Relaxed structures from a DFT study of these cases:
- H2 adsorbed on amorphous Si3N4 with 4.3 NH2 and 4.3 NH per nm², carrying the product of RuCpEt(CO)2 → RuC9H10O2* (with new covalent bonds)
- the reaction Ru(C5H5)Et(CO)2* + H2 → RuHEt(CO)2* + CpH on amorphous Si3N4 with 4.3 NH2 and 4.3 NH per nm², carrying the product of RuCpEt(CO)2 → RuC9H10O2* (with new covalent bonds)
- the reaction Ru(C5H5)Et(CO)2* + H2 → RuH(C5H5)(CO)2* + C2H6 on amorphous Si3N4 with 4.3 NH2 and 4.3 NH per nm², carrying the product of RuCpEt(CO)2 → RuC9H10O2* (with new covalent bonds)

They can include metastable forms and reference structures, such as a clean host or a free molecule. Learned potentials proposed many of the starting structures, and made any amorphous part.

A slab (C7H34N46O2RuSi31), relaxed in r2SCAN+rVV10 with the first 39 atoms held:
121
Lattice="10.7284 0 0 0.5929 10.8538 0 0 0 30" pbc="T T F"
H 2.188 4.547 6
H 5.754 2.33 6.18
H 10.494 4.26 6.169
H 3.997 7.335 6.398
H 6.981 8.052 6.418
H 3.483 2.948 6.589
H 6.258 10.457 6.727
H 5.228 4.858 6.786
Si 1.007 4.578 6.898
H 1.956 8.568 7.009
H 10.335 1.802 7.178
N 3.734 6.919 7.282
Si 5.192 1.868 7.478
N 3.711 2.662 7.536
N 8.811 6.255 7.483
H 2.967 10.382 7.474
N 5.474 0.144 7.553
H 8.732 0.884 7.606
H 11.187 8.916 7.608
N 0.959 6.191 7.706
Si 7.428 7.49 7.714
N 8.138 0.096 7.828
Si 4.791 5.75 7.882
Si 2.231 7.385 7.867
N 10.335 8.554 8.019
N 1.193 3.546 8.275
Si 10.277 6.88 8.401
N 3.258 10.443 8.433
Si 10.619 2.415 8.501
N 6.178 6.616 8.522
Si 6.696 0.455 8.708
N 6.376 2.136 8.839
Si 2.89 3.427 8.774
Si 9.291 9.658 8.783
Si 8.696 4.95 8.914
N 7.897 8.588 8.904
N 9.094 3.269 8.985
N 3.942 4.813 9.137
N 2.371 7.853 9.543
Si 2.232 0.798 9.611
N 0.517 1.112 9.585
Si 3.47 9.265 9.633
Si 7.5 3.031 9.833
N 9.795 5.982 9.789
N 7.268 4.738 9.878
N 3.059 2.261 9.999
N 4.984 8.686 10.018
Si 6.646 8.917 10.024
Si 6.403 6.184 10.205
N 7.122 10.533 10.33
N 9.706 10.442 10.354
Si 3.889 5.104 10.822
N 3.349 10.552 10.816
Si 10.541 0.244 11.004
Si 1.957 7.09 11.121
N 6.974 7.583 11.086
N 4.986 6.287 11.213
N 2.273 5.367 11.292
Si 10.024 5.77 11.448
N 7.811 2.473 11.451
Si 8.417 10.333 11.503
Si 3.646 2.465 11.621
N 4.618 3.811 11.595
Si 4.743 7.944 11.604
N 10.52 4.147 11.8
N 11.098 7.096 11.786
N 0.871 9.705 12.042
N 3.061 8.022 12.096
N 4.776 1.281 12.167
Si 4.407 10.732 12.213
N 10.518 1.414 12.275
Si 9.458 2.803 12.272
N 8.827 8.847 12.324
Si 1.433 4.266 12.415
Si 6.476 1.793 12.523
H 5.075 4.034 12.474
N 8.679 6.018 12.478
Si 10.475 8.518 12.541
N 2.233 2.721 12.606
Si 7.825 7.482 12.553
N 5.279 9.284 12.627
N 7.418 0.415 12.886
Si 2.292 9.363 12.935
H 8.603 5.342 13.231
N 2.452 0.029 13.307
Si 1.309 1.394 13.277
H 5.185 9.109 13.623
H 7.858 10.692 13.701
N 6.207 2.895 13.803
N 9.082 3.253 13.912
N 1.312 4.837 14.028
N 7.102 7.434 14.104
H 6.968 3.44 14.179
H 1.02 5.78 14.248
N 10.537 8.294 14.295
H 9.897 3.679 14.354
O 1.985 8.7 14.429
H 8.71 2.526 14.511
H 5.453 2.736 14.453
H 6.697 6.584 14.469
H 6.71 8.234 14.568
H 2.039 4.562 14.674
H 9.687 7.986 14.75
N 0.846 1.511 14.908
C 0.924 8.194 15.058
H 10.638 1.728 15.195
H 1.321 0.918 15.57
H 9.515 5.711 15.691
O 3.968 7.097 16.393
C 9.938 5.98 16.648
C 2.823 7.199 16.575
Ru 1.023 7.366 16.814
H 0.711 4.369 16.993
H 8.788 7.821 17.214
C 10.955 5.271 17.337
H 1.38 8.842 17.311
C 9.562 7.104 17.443
C 0.478 5.95 18.57
C 10.354 7.076 18.627
H 1.196 5.659 19.32
H 10.315 7.798 19.428

A slab (C9H40N46O2RuSi31), relaxed in r2SCAN+rVV10 with the first 39 atoms held:
129
Lattice="10.7284 0 0 0.5929 10.8538 0 0 0 30" pbc="T T F"
H 2.188 4.547 6
H 5.754 2.33 6.18
H 10.494 4.261 6.169
H 3.997 7.335 6.398
H 6.981 8.052 6.417
H 3.483 2.948 6.589
H 6.258 10.457 6.727
H 5.228 4.859 6.786
Si 1.007 4.577 6.898
H 1.956 8.568 7.009
H 10.335 1.802 7.178
N 3.734 6.919 7.282
Si 5.192 1.868 7.478
N 3.711 2.662 7.536
N 8.811 6.255 7.483
H 2.967 10.382 7.474
N 5.474 0.144 7.553
H 8.732 0.884 7.606
H 11.187 8.916 7.608
N 0.959 6.191 7.706
Si 7.428 7.49 7.714
N 8.138 0.096 7.828
Si 4.791 5.75 7.882
Si 2.231 7.385 7.867
N 10.335 8.554 8.019
N 1.193 3.546 8.275
Si 10.277 6.88 8.401
N 3.258 10.443 8.433
Si 10.619 2.415 8.501
N 6.178 6.616 8.522
Si 6.697 0.455 8.707
N 6.376 2.136 8.839
Si 2.889 3.427 8.774
Si 9.291 9.658 8.783
Si 8.696 4.95 8.914
N 7.897 8.588 8.904
N 9.094 3.269 8.985
N 3.942 4.813 9.137
N 2.371 7.853 9.543
Si 2.233 0.799 9.612
N 0.519 1.113 9.585
Si 3.469 9.265 9.634
Si 7.501 3.03 9.834
N 9.794 5.983 9.787
N 7.269 4.738 9.879
N 3.061 2.261 9.999
N 4.983 8.689 10.018
Si 6.646 8.919 10.024
Si 6.402 6.183 10.205
N 7.124 10.534 10.329
N 9.71 10.445 10.352
Si 3.891 5.1 10.823
N 3.348 10.552 10.817
Si 10.545 0.243 11.005
Si 1.961 7.087 11.122
N 6.967 7.585 11.089
N 4.984 6.286 11.211
N 2.278 5.365 11.3
Si 10.023 5.766 11.446
N 7.811 2.469 11.45
Si 8.42 10.335 11.499
Si 3.649 2.466 11.621
N 4.627 3.808 11.591
Si 4.748 7.944 11.603
N 10.518 4.143 11.793
N 11.101 7.09 11.781
N 0.873 9.701 12.04
N 3.063 8.018 12.102
N 4.775 1.279 12.169
Si 4.405 10.731 12.216
N 10.523 1.412 12.278
Si 9.458 2.798 12.271
N 8.831 8.846 12.31
Si 1.428 4.264 12.415
Si 6.477 1.789 12.524
H 5.073 4.035 12.476
N 8.678 6.018 12.475
Si 10.476 8.512 12.531
N 2.236 2.726 12.605
Si 7.829 7.485 12.551
N 5.278 9.284 12.629
N 7.42 0.411 12.885
Si 2.29 9.359 12.94
H 8.601 5.344 13.23
N 2.449 0.027 13.311
Si 1.314 1.399 13.282
H 5.186 9.109 13.626
H 7.863 10.689 13.701
N 6.209 2.888 13.807
N 9.085 3.247 13.912
N 1.275 4.837 14.028
H 4.106 5.84 14.137
N 7.121 7.45 14.109
H 6.976 3.421 14.189
H 0.978 5.785 14.226
H 9.898 3.686 14.345
N 10.529 8.282 14.281
O 1.978 8.697 14.437
H 8.734 2.511 14.514
H 5.459 2.719 14.459
H 6.719 6.601 14.48
H 4.512 5.429 14.607
H 6.725 8.253 14.564
H 1.998 4.576 14.683
H 9.668 8.008 14.739
N 0.874 1.536 14.915
C 0.901 8.218 15.067
H 10.69 1.815 15.226
H 1.323 0.919 15.574
H 9.652 5.648 15.695
H 10.317 10.434 16.223
C 9.979 5.989 16.667
O 3.915 7.459 16.723
C 2.754 7.474 16.788
Ru 0.937 7.53 16.874
H 1.991 10.027 16.927
H 8.639 7.74 17.067
H 0.855 4.53 17.184
C 10.624 10.411 17.272
C 9.455 7.107 17.38
C 11.003 5.399 17.453
C 1.155 9.578 17.472
H 10.182 0.599 17.594
H 9.782 10.022 17.849
H 1.441 9.57 18.528
C 10.163 7.194 18.615
C 0.378 6.145 18.669
H 10.014 7.946 19.374
H 1.062 5.946 19.479

A slab (C9H40N46O2RuSi31), relaxed in r2SCAN+rVV10 with the first 39 atoms held:
129
Lattice="10.7284 0 0 0.5929 10.8538 0 0 0 30" pbc="T T F"
H 2.188 4.547 6
H 5.754 2.33 6.18
H 10.494 4.261 6.169
H 3.997 7.335 6.398
H 6.981 8.052 6.417
H 3.483 2.948 6.589
H 6.258 10.457 6.727
H 5.228 4.859 6.786
Si 1.007 4.577 6.898
H 1.956 8.568 7.009
H 10.335 1.802 7.178
N 3.734 6.919 7.282
Si 5.192 1.868 7.478
N 3.711 2.662 7.536
N 8.811 6.255 7.483
H 2.967 10.382 7.474
N 5.474 0.144 7.553
H 8.732 0.884 7.606
H 11.187 8.916 7.608
N 0.959 6.191 7.706
Si 7.428 7.49 7.714
N 8.138 0.096 7.828
Si 4.791 5.75 7.882
Si 2.231 7.385 7.867
N 10.335 8.554 8.019
N 1.193 3.546 8.275
Si 10.277 6.88 8.401
N 3.258 10.443 8.433
Si 10.619 2.415 8.501
N 6.178 6.616 8.522
Si 6.697 0.455 8.707
N 6.376 2.136 8.839
Si 2.889 3.427 8.774
Si 9.291 9.658 8.783
Si 8.696 4.95 8.914
N 7.897 8.588 8.904
N 9.094 3.269 8.985
N 3.942 4.813 9.137
N 2.371 7.853 9.543
Si 2.232 0.799 9.611
N 0.517 1.111 9.584
Si 3.469 9.265 9.634
Si 7.501 3.03 9.834
N 9.795 5.982 9.788
N 7.269 4.738 9.88
N 3.061 2.26 9.998
N 4.984 8.687 10.015
Si 6.646 8.919 10.024
Si 6.404 6.184 10.205
N 7.124 10.534 10.33
N 9.708 10.441 10.354
Si 3.891 5.103 10.823
N 3.346 10.552 10.818
Si 10.544 0.243 11.004
Si 1.957 7.088 11.12
N 6.972 7.585 11.087
N 4.986 6.287 11.213
N 2.277 5.366 11.298
N 7.813 2.47 11.45
Si 10.022 5.77 11.448
Si 8.418 10.333 11.503
Si 3.649 2.467 11.62
N 4.625 3.81 11.593
Si 4.745 7.945 11.601
N 10.517 4.149 11.803
N 11.098 7.094 11.784
N 0.87 9.702 12.041
N 3.062 8.021 12.092
N 4.775 1.281 12.17
Si 4.405 10.733 12.216
N 10.526 1.415 12.274
Si 9.46 2.797 12.272
N 8.829 8.847 12.326
Si 1.43 4.265 12.413
Si 6.478 1.792 12.526
H 5.084 4.031 12.473
N 8.676 6.019 12.479
Si 10.476 8.514 12.541
N 2.236 2.726 12.601
Si 7.824 7.485 12.555
N 5.277 9.286 12.622
N 7.42 0.413 12.886
Si 2.293 9.361 12.928
H 8.59 5.344 13.231
N 2.446 0.027 13.311
Si 1.314 1.4 13.282
H 5.21 9.114 13.62
H 7.869 10.696 13.707
N 6.212 2.898 13.803
N 9.088 3.234 13.917
N 1.291 4.821 14.036
N 7.1 7.441 14.106
H 6.999 3.396 14.195
H 0.944 5.751 14.24
H 9.884 3.721 14.328
N 10.544 8.278 14.295
O 1.993 8.689 14.421
H 8.811 2.47 14.522
H 5.473 2.718 14.465
H 6.675 6.598 14.464
H 2.075 4.639 14.649
H 6.714 8.247 14.565
H 9.696 7.971 14.754
N 0.847 1.472 14.91
C 0.933 8.187 15.053
H 0.208 2.137 15.304
H 4.734 10.394 15.53
H 1.433 1.034 15.601
H 9.541 5.681 15.815
H 5.342 10.251 15.939
O 3.929 6.836 16.212
C 2.812 7.045 16.472
H 2.274 9.811 16.681
C 9.95 6.034 16.751
Ru 1.064 7.396 16.822
H 8.812 7.931 17.126
H 0.707 4.456 17.275
C 9.57 7.228 17.437
C 10.947 5.386 17.524
C 1.696 9.333 17.477
H 0.781 9.922 17.606
C 10.333 7.298 18.633
H 3.449 8.776 18.633
C 0.449 6.166 18.701
C 2.508 9.315 18.763
H 2.756 10.331 19.098
H 10.29 8.098 19.357
H 1.141 5.933 19.495
H 1.972 8.829 19.581

A slab (C9H38N46O2RuSi31), relaxed in r2SCAN+rVV10 with the first 39 atoms held:
127
Lattice="10.7284 0 0 0.5929 10.8538 0 0 0 30" pbc="T T F"
H 2.188 4.547 6
H 5.754 2.33 6.18
H 10.494 4.26 6.169
H 3.997 7.335 6.398
H 6.981 8.052 6.418
H 3.483 2.948 6.589
H 6.258 10.457 6.727
H 5.228 4.858 6.786
Si 1.007 4.578 6.898
H 1.956 8.568 7.009
H 10.335 1.802 7.178
N 3.734 6.919 7.282
Si 5.192 1.868 7.478
N 3.711 2.662 7.536
N 8.811 6.255 7.483
H 2.967 10.382 7.474
N 5.474 0.144 7.553
H 8.732 0.884 7.606
H 11.187 8.916 7.608
N 0.959 6.191 7.706
Si 7.428 7.49 7.714
N 8.138 0.096 7.828
Si 4.791 5.75 7.882
Si 2.231 7.385 7.867
N 10.335 8.554 8.019
N 1.193 3.546 8.276
Si 10.277 6.88 8.401
N 3.258 10.443 8.433
Si 10.619 2.415 8.501
N 6.178 6.616 8.522
Si 6.696 0.455 8.708
N 6.376 2.136 8.84
Si 2.89 3.427 8.774
Si 9.291 9.658 8.783
Si 8.696 4.95 8.914
N 7.897 8.588 8.904
N 9.094 3.269 8.985
N 3.942 4.813 9.137
N 2.371 7.853 9.543
Si 2.241 0.798 9.613
N 0.525 1.121 9.592
Si 3.474 9.26 9.627
Si 7.501 3.031 9.838
N 9.797 5.988 9.798
N 7.271 4.741 9.879
N 3.061 2.264 10.004
N 4.984 8.678 9.993
Si 6.638 8.927 10.012
Si 6.393 6.18 10.202
N 7.114 10.539 10.321
N 9.698 10.477 10.336
Si 3.887 5.096 10.821
N 3.371 10.545 10.806
Si 10.543 0.244 10.99
Si 1.969 7.086 11.129
N 6.917 7.6 11.102
N 4.979 6.275 11.2
N 2.271 5.36 11.29
N 7.812 2.483 11.458
Si 10.019 5.77 11.463
Si 8.412 10.339 11.484
Si 3.652 2.471 11.627
N 4.624 3.814 11.602
Si 4.791 7.937 11.593
N 10.509 4.144 11.825
N 0.386 7.074 11.837
N 0.9 9.682 11.956
N 3.095 8.006 12.091
N 4.782 1.289 12.165
N 8.842 8.828 12.227
Si 4.422 10.742 12.204
N 10.518 1.391 12.301
Si 9.453 2.789 12.294
Si 1.428 4.275 12.421
Si 6.482 1.79 12.534
H 5.076 4.037 12.485
N 8.671 6.034 12.487
Si 7.82 7.5 12.542
Si 10.484 8.527 12.507
N 2.234 2.739 12.612
N 5.286 9.3 12.608
N 7.412 0.398 12.868
Si 2.327 9.365 12.865
H 8.52 5.32 13.191
N 2.44 0.045 13.265
Si 1.322 1.397 13.259
H 5.268 9.119 13.606
N 6.197 2.878 13.822
H 7.986 10.773 13.756
N 9.073 3.22 13.934
N 1.308 4.874 14.036
N 6.99 7.484 14.044
H 6.985 3.359 14.231
H 1.001 5.831 14.167
N 10.436 8.605 14.289
O 1.897 8.712 14.344
H 9.814 3.773 14.359
H 5.495 2.623 14.501
H 8.779 2.48 14.562
H 2.102 4.697 14.637
H 6.861 8.325 14.584
H 7.164 6.707 14.664
H 9.537 8.867 14.671
C 0.756 9.184 14.915
N 0.922 1.528 14.954
H 0.255 2.257 15.173
H 1.78 1.739 15.486
H 4.19 0.029 15.647
O 8.135 0.169 15.904
C 9.879 10.839 16.045
Ru 0.895 10.52 16.247
C 3.49 0.366 16.399
H 3.854 2.56 16.448
H 10.553 7.3 16.722
C 3.309 1.696 16.809
H 9.204 8.365 17.114
C 3.18 10.397 17.11
H 3.233 9.318 17.16
C 10.166 7.99 17.476
C 2.286 1.718 17.78
C 11.141 9.118 17.773
C 1.841 0.398 17.99
H 1.361 8.698 18.123
H 1.912 2.594 18.291
H 9.957 7.403 18.377
H 10.744 9.728 18.591
H 1.238 0.078 18.825

A slab (C9H38N46O2RuSi31), relaxed in r2SCAN+rVV10 with the first 39 atoms held:
127
Lattice="10.7284 0 0 0.5929 10.8538 0 0 0 30" pbc="T T F"
H 2.188 4.547 6
H 5.754 2.33 6.18
H 10.494 4.261 6.169
H 3.997 7.335 6.398
H 6.981 8.052 6.417
H 3.483 2.948 6.589
H 6.258 10.457 6.727
H 5.228 4.859 6.786
Si 1.007 4.577 6.898
H 1.956 8.568 7.009
H 10.335 1.802 7.178
N 3.734 6.919 7.282
Si 5.192 1.868 7.478
N 3.711 2.662 7.536
N 8.811 6.255 7.483
H 2.967 10.382 7.474
N 5.474 0.144 7.553
H 8.732 0.884 7.606
H 11.187 8.916 7.608
N 0.959 6.191 7.706
Si 7.428 7.49 7.714
N 8.138 0.096 7.828
Si 4.791 5.75 7.882
Si 2.231 7.385 7.867
N 10.335 8.554 8.019
N 1.193 3.546 8.275
Si 10.277 6.88 8.401
N 3.258 10.443 8.433
Si 10.619 2.415 8.501
N 6.178 6.616 8.522
Si 6.697 0.455 8.707
N 6.376 2.136 8.839
Si 2.889 3.427 8.774
Si 9.291 9.658 8.783
Si 8.696 4.95 8.914
N 7.897 8.588 8.904
N 9.094 3.269 8.985
N 3.942 4.813 9.137
N 2.371 7.853 9.543
Si 2.232 0.798 9.612
N 0.517 1.112 9.586
Si 3.469 9.265 9.633
Si 7.501 3.03 9.834
N 9.795 5.982 9.788
N 7.269 4.738 9.879
N 3.061 2.26 9.997
N 4.983 8.687 10.019
Si 6.646 8.917 10.025
Si 6.403 6.184 10.205
N 7.123 10.533 10.33
N 9.707 10.442 10.354
Si 3.89 5.104 10.823
N 3.348 10.552 10.817
Si 10.542 0.244 11.005
Si 1.957 7.088 11.12
N 6.975 7.582 11.085
N 4.985 6.287 11.214
N 2.275 5.366 11.292
Si 10.023 5.768 11.448
N 7.811 2.472 11.451
Si 8.417 10.333 11.502
Si 3.648 2.465 11.62
N 4.622 3.81 11.593
Si 4.742 7.944 11.604
N 10.52 4.146 11.801
N 11.098 7.094 11.782
N 0.869 9.704 12.042
N 3.059 8.021 12.098
N 4.776 1.28 12.168
Si 4.406 10.732 12.215
N 10.521 1.414 12.278
Si 9.459 2.801 12.273
N 8.826 8.847 12.322
Si 1.434 4.266 12.414
Si 6.477 1.792 12.524
H 5.077 4.032 12.474
N 8.678 6.017 12.477
Si 10.474 8.514 12.536
N 2.234 2.723 12.601
Si 7.825 7.482 12.553
N 5.278 9.283 12.628
N 7.418 0.414 12.886
Si 2.29 9.363 12.935
H 8.603 5.344 13.232
N 2.45 0.028 13.309
Si 1.313 1.398 13.28
H 5.187 9.108 13.624
H 7.861 10.692 13.703
N 6.208 2.895 13.803
N 9.085 3.248 13.915
N 1.313 4.835 14.028
N 7.104 7.436 14.105
H 6.975 3.43 14.183
H 1.023 5.78 14.248
N 10.534 8.277 14.288
H 9.898 3.685 14.351
O 1.98 8.704 14.433
H 8.728 2.515 14.516
H 5.459 2.732 14.457
H 6.699 6.587 14.472
H 6.717 8.238 14.57
H 2.037 4.555 14.673
H 9.684 7.969 14.743
N 0.87 1.53 14.913
C 0.919 8.186 15.054
H 10.681 1.792 15.222
H 1.332 0.924 15.573
H 9.572 5.677 15.709
O 3.953 7.097 16.393
H 10.521 10.396 16.395
C 2.81 7.216 16.582
C 9.972 5.971 16.669
Ru 1.017 7.411 16.826
H 2.219 9.839 16.881
H 0.792 4.416 17.052
H 8.754 7.779 17.195
C 11.002 5.304 17.38
C 9.548 7.092 17.444
C 10.913 10.322 17.414
C 1.407 9.415 17.48
H 10.554 0.488 17.752
H 10.1 9.959 18.047
H 1.776 9.349 18.508
C 0.482 6.003 18.61
C 10.324 7.101 18.639
H 1.197 5.742 19.375
H 10.258 7.835 19.427

A slab (C4H34N46O2RuSi31), relaxed in r2SCAN+rVV10 with the first 39 atoms held:
118
Lattice="10.7284 0 0 0.5929 10.8538 0 0 0 30" pbc="T T F"
H 2.188 4.547 6
H 5.754 2.33 6.18
H 10.494 4.26 6.169
H 3.997 7.335 6.398
H 6.981 8.052 6.418
H 3.483 2.948 6.589
H 6.258 10.457 6.727
H 5.228 4.858 6.786
Si 1.007 4.578 6.898
H 1.956 8.568 7.009
H 10.335 1.802 7.178
N 3.734 6.919 7.282
Si 5.192 1.868 7.478
N 3.711 2.662 7.536
N 8.811 6.255 7.483
H 2.967 10.382 7.474
N 5.474 0.144 7.553
H 8.732 0.884 7.606
H 11.187 8.916 7.608
N 0.959 6.191 7.706
Si 7.428 7.49 7.714
N 8.138 0.096 7.828
Si 4.791 5.75 7.882
Si 2.231 7.385 7.867
N 10.335 8.554 8.019
N 1.193 3.546 8.276
Si 10.277 6.88 8.401
N 3.258 10.443 8.433
Si 10.619 2.415 8.501
N 6.178 6.616 8.522
Si 6.696 0.455 8.708
N 6.376 2.136 8.84
Si 2.89 3.427 8.774
Si 9.291 9.658 8.783
Si 8.696 4.95 8.914
N 7.897 8.588 8.904
N 9.094 3.269 8.985
N 3.942 4.813 9.137
N 2.371 7.853 9.543
Si 2.24 0.798 9.613
N 0.524 1.118 9.59
Si 3.473 9.262 9.629
Si 7.502 3.031 9.835
N 9.797 5.983 9.795
N 7.27 4.739 9.877
N 3.06 2.265 10.005
N 4.983 8.675 9.993
Si 6.639 8.926 10.016
Si 6.397 6.181 10.201
N 7.118 10.539 10.322
N 9.701 10.466 10.339
Si 3.891 5.099 10.821
N 3.367 10.55 10.811
Si 10.546 0.233 10.991
Si 1.969 7.088 11.128
N 6.935 7.592 11.094
N 4.983 6.279 11.205
N 2.275 5.361 11.29
N 7.817 2.483 11.454
Si 10.019 5.766 11.456
Si 8.414 10.336 11.489
Si 3.655 2.472 11.625
N 4.627 3.815 11.6
Si 4.78 7.941 11.595
N 10.512 4.143 11.825
N 11.112 7.071 11.82
N 0.899 9.681 11.978
N 3.089 8.008 12.1
N 4.781 1.292 12.172
N 8.842 8.83 12.242
Si 4.42 10.741 12.209
N 10.523 1.39 12.291
Si 9.456 2.787 12.29
Si 1.43 4.278 12.417
Si 6.486 1.789 12.529
H 5.09 4.033 12.479
N 8.667 6.024 12.478
Si 7.825 7.496 12.538
Si 10.486 8.514 12.513
N 2.238 2.74 12.616
N 5.292 9.306 12.585
N 7.411 0.399 12.868
Si 2.318 9.357 12.902
Si 1.318 1.395 13.243
H 8.561 5.344 13.222
N 2.446 0.045 13.288
H 5.412 9.131 13.575
N 6.219 2.898 13.807
H 7.996 10.785 13.765
N 9.089 3.202 13.939
N 1.304 4.884 14.031
N 6.995 7.513 14.042
H 0.963 5.832 14.148
H 7.033 3.352 14.199
N 10.436 8.53 14.295
H 9.823 3.77 14.353
O 1.883 8.722 14.374
H 5.545 2.635 14.511
H 8.835 2.449 14.57
H 2.125 4.767 14.61
H 6.995 6.672 14.599
H 7.046 8.322 14.644
H 9.527 8.768 14.671
N 0.887 1.523 14.936
C 0.713 9.152 14.951
H 0.25 2.272 15.177
H 1.722 1.684 15.492
O 8.364 10.701 15.871
C 9.531 10.76 16.047
Ru 11.288 10.665 16.266
H 2.433 10.261 16.872
H 10.685 1.142 17.315
H 2.66 8.67 17.53
H 11.028 8.44 17.833
C 2.15 9.603 17.768
C 0.66 9.46 17.937
H 2.645 10.111 18.595
H 10.992 9.926 18.834

A slab (C9H38N46O2RuSi31), relaxed in r2SCAN+rVV10 with the first 39 atoms held:
127
Lattice="10.7284 0 0 0.5929 10.8538 0 0 0 30" pbc="T T F"
H 2.188 4.547 6
H 5.754 2.33 6.18
H 10.494 4.26 6.169
H 3.997 7.335 6.398
H 6.981 8.052 6.418
H 3.483 2.948 6.589
H 6.258 10.457 6.727
H 5.228 4.858 6.786
Si 1.007 4.578 6.898
H 1.956 8.568 7.009
H 10.335 1.802 7.178
N 3.734 6.919 7.282
Si 5.192 1.868 7.478
N 3.711 2.662 7.536
N 8.811 6.255 7.483
H 2.967 10.382 7.474
N 5.474 0.144 7.553
H 8.732 0.884 7.606
H 11.187 8.916 7.608
N 0.959 6.191 7.706
Si 7.428 7.49 7.714
N 8.138 0.096 7.828
Si 4.791 5.75 7.882
Si 2.231 7.385 7.867
N 10.335 8.554 8.019
N 1.193 3.546 8.276
Si 10.277 6.88 8.401
N 3.258 10.443 8.433
Si 10.619 2.415 8.501
N 6.178 6.616 8.522
Si 6.696 0.455 8.708
N 6.376 2.136 8.84
Si 2.89 3.427 8.774
Si 9.291 9.658 8.783
Si 8.696 4.95 8.914
N 7.897 8.588 8.904
N 9.094 3.269 8.985
N 3.942 4.813 9.137
N 2.371 7.853 9.543
Si 2.236 0.799 9.61
N 0.521 1.121 9.59
Si 3.462 9.266 9.639
Si 7.497 3.031 9.842
N 9.793 5.99 9.792
N 7.274 4.747 9.892
N 3.068 2.26 9.995
N 4.975 8.67 9.957
Si 6.62 8.939 9.989
Si 6.385 6.186 10.203
N 7.123 10.539 10.322
N 9.716 10.45 10.338
Si 3.895 5.086 10.825
N 3.34 10.558 10.821
Si 10.553 0.238 11.001
Si 1.997 7.096 11.129
N 6.874 7.634 11.127
N 4.977 6.275 11.205
N 2.289 5.363 11.309
Si 10.044 5.772 11.449
N 7.801 2.464 11.459
Si 8.428 10.3 11.471
Si 3.646 2.456 11.619
N 4.635 3.793 11.596
Si 4.822 7.954 11.592
N 10.517 4.142 11.793
N 0.406 7.078 11.801
N 0.878 9.686 12.02
N 3.113 8.049 12.079
N 4.752 1.265 12.188
N 8.847 8.797 12.235
N 10.505 1.399 12.286
Si 9.455 2.794 12.269
Si 4.356 10.729 12.252
Si 1.429 4.261 12.41
Si 6.457 1.758 12.527
H 5.074 4.027 12.482
N 8.706 6.034 12.491
Si 7.819 7.47 12.547
Si 10.486 8.502 12.518
N 2.226 2.721 12.59
N 5.243 9.305 12.652
N 7.312 0.305 12.85
Si 2.285 9.334 12.943
H 6.198 9.585 12.851
H 8.482 5.267 13.116
N 2.39 0.019 13.328
Si 1.298 1.409 13.292
N 6.237 2.828 13.832
H 8.16 10.825 13.767
N 9.085 3.254 13.91
N 1.277 4.804 14.04
N 7.022 7.45 14.058
H 7.021 3.349 14.2
H 0.892 5.721 14.24
H 9.876 3.772 14.291
H 6.214 8.014 14.278
N 10.488 8.336 14.274
O 1.957 8.6 14.4
H 8.877 2.49 14.544
H 5.5 2.663 14.499
H 2.088 4.679 14.633
H 6.992 6.583 14.575
H 9.617 8.102 14.732
N 0.845 1.569 14.927
C 0.865 8.186 15.045
H 0.519 2.447 15.298
H 1.431 1.084 15.591
H 9.391 5.718 15.777
O 3.745 6.64 16.313
C 2.645 6.951 16.531
C 9.762 6.1 16.718
H 2.276 9.749 16.697
Ru 0.911 7.415 16.821
H 8.657 8.039 16.962
C 9.383 7.332 17.336
H 0.452 4.51 17.379
C 1.628 9.325 17.469
H 0.746 9.972 17.539
C 10.705 5.462 17.563
C 10.093 7.434 18.561
C 10.903 6.284 18.716
H 3.272 8.674 18.731
C 2.367 9.282 18.797
H 2.67 10.286 19.123
H 10.036 8.263 19.25
H 0.821 6.066 19.551
H 1.754 8.857 19.596
